Calculations on Sn3InAu in Cc (-1% uniaxial strain along [001]) with r2SCAN yield a D(E) averaged from about 0.2 eV below to about 0.2 eV above EF of 0.379 states/eV per atom, a strain-induced change in total energy of 0.379 meV per atom and an applied uniaxial stress (σ > 0 for tension) of -0.477 GPa.
Calculations on TaMoS4 in P-6m2 with r2SCAN yield a D(E) averaged from about 0.2 eV below to about 0.2 eV above EF of 0.391 states/eV per atom.
Calculations on ordered Ta0.5Nb0.5P in Pmm2 with LDA (remark: doubtful) yield a D(E) averaged from about 0.2 eV below to about 0.2 eV above EF of 0.113 states/eV per atom.
Calculations on CoPtAl2 in P4/mmm (+2% biaxial strain in the (001) plane, other dimensions held) with PBE yield a D(E) averaged from about 0.2 eV below to about 0.2 eV above EF of 0.329 states/eV per atom, an average vF of 6.875 10⁵ m/s, a spin polarisation of the electronic states near the Fermi level of 28.90 %, a largest atomic spin magnetic moment of 0.797 Bohr magnetons and an average in-plane stress (tensile positive) of 6.849 GPa.
Calculations on AgW3 in P2/m (+2% biaxial strain in the (010) plane) with r2SCAN yield a D(E) averaged from about 0.2 eV below to about 0.2 eV above EF of 0.661 states/eV per atom.
Calculations on Pt2SnTe6 in P-3m1 (-2.4% uniaxial strain along [0001]) with revPBE yield a D(E) averaged from about 0.2 eV below to about 0.2 eV above EF of 0.441 states/eV per atom.
With PBEsol, we obtain for Pb2TaCGe2 in P3m1 (at 1 GPa) a D(E) averaged from about 0.2 eV below to about 0.2 eV above EF of 0.463 states/eV per atom.
Calculations on Heusler Co2VSi with PBEsol yield a D(E) averaged from about 0.2 eV below to about 0.2 eV above EF of 1.017 states/eV per atom, an average vF of 1.911 10⁵ m/s, a spin polarisation of the electronic states near the Fermi level of 22.72 % and a largest atomic spin magnetic moment of 0.967 Bohr magnetons.
With r2SCAN+rVV10, we obtain for Mn2AsP2 in P63/mmc (+2.25% biaxial strain in the (11-20) plane) a D(E) averaged from about 0.2 eV below to about 0.2 eV above EF of 0.702 states/eV per atom.
Calculations on GaZn2Mg6N in P4/mmm with r2SCAN (remark: doubtful) yield a D(E) averaged from about 0.2 eV below to about 0.2 eV above EF of 0.421 states/eV per atom.
Calculations on Ti4CN3 in Pmmm (-2% biaxial strain in the (010) plane) with LDA yield a D(E) averaged from about 0.2 eV below to about 0.2 eV above EF of 0.365 states/eV per atom, a strain-induced change in total energy of 17.61 meV per atom and an average in-plane stress (tensile positive) of -15.63 GPa.
With rev-vdW-DF2, we obtain for TaHfSi2 in P4/mmm a D(E) averaged from about 0.2 eV below to about 0.2 eV above EF of 0.507 states/eV per atom and an average vF of 5.093 10⁵ m/s.
With revPBE, we obtain for Zr2PtNi in P4/mmm a D(E) averaged from about 0.2 eV below to about 0.2 eV above EF of 1.111 states/eV per atom and an average vF of 3.989 10⁵ m/s.
Calculations on C54 TiSi2 in Fddd (+2% uniaxial strain along [001]) with PBEsol yield a D(E) averaged from about 0.2 eV below to about 0.2 eV above EF of 0.380 states/eV per atom, a strain-induced change in total energy of 6.532 meV per atom and an applied uniaxial stress (σ > 0 for tension) of 7.681 GPa.
With rev-vdW-DF2, we obtain for In2AuPd2 in P3m1 a D(E) averaged from about 0.2 eV below to about 0.2 eV above EF of 0.388 states/eV per atom.
With PBEsol, we obtain for Hf2Nb2CN3 in Pm a D(E) averaged from about 0.2 eV below to about 0.2 eV above EF of 0.314 states/eV per atom.
Calculations on Cd2Ni3Co3C2 in P4mm (+1.5% biaxial strain in the (110) plane, other dimensions held) with LDA yield a D(E) averaged from about 0.2 eV below to about 0.2 eV above EF of 0.766 states/eV per atom and a largest atomic spin magnetic moment of 0.001 Bohr magnetons.
Calculations on B2 AlNi in Pm-3m with r2SCAN+rVV10 yield a D(E) averaged from about 0.2 eV below to about 0.2 eV above EF of 0.395 states/eV per atom, an average vF of 7.628 10⁵ m/s, an isotropically averaged Drude plasma energy of 7.355 eV and a product of resistivity and electron mean free path, averaged over directions of 7.253 10⁻¹⁶ Ω m².
Calculations on NiCoZr2Si4 in Pm (-0.75% biaxial strain in the (001) plane) with LDA yield a D(E) averaged from about 0.2 eV below to about 0.2 eV above EF of 0.346 states/eV per atom.
With PBEsol, we obtain for CTa2 in P-3m1 (on the lattice of CV2) a D(E) averaged from about 0.2 eV below to about 0.2 eV above EF of 0.374 states/eV per atom, an average vF of 5.151 10⁵ m/s, an isotropically averaged Drude plasma energy of 5.585 eV, an intraband plasma energy for polarisation parallel to the basal plane of 5.670 eV, an intraband plasma energy for polarisation parallel to the c axis of 5.411 eV and a product of resistivity and electron mean free path, averaged over directions of 10.00 10⁻¹⁶ Ω m².
With PBEsol, we obtain for Sn2Cu3Ni2Co in Pm (-3% uniaxial strain along [100]) a D(E) averaged from about 0.2 eV below to about 0.2 eV above EF of 0.609 states/eV per atom, a strain-induced change in total energy of 4.959 meV per atom and an applied uniaxial stress (σ > 0 for tension) of -3.839 GPa.
With PBE, we obtain for a two-dimensional structure of TaSTe a D(E) averaged from about 0.2 eV below to about 0.2 eV above EF of 0.770 states/eV per atom.
Calculations on NbRuSr2O6 in P4/mmm with r2SCAN (remark: doubtful) yield a D(E) averaged from about 0.2 eV below to about 0.2 eV above EF of 0.143 states/eV per atom, a spin polarisation of the electronic states near the Fermi level of -90.19 % and a largest atomic spin magnetic moment of 0.613 Bohr magnetons.
Calculations on PtZnOSe in R3m with optB86b-vdW yield a D(E) averaged from about 0.2 eV below to about 0.2 eV above EF of 0.426 states/eV per atom and an average vF of 5.348 10⁵ m/s.